1. In4GaSb5 (11-20) surface in R3m, #160, 9.1 Å thick layer: GGA-PBEsol electron affinity (EA) 3.92 eV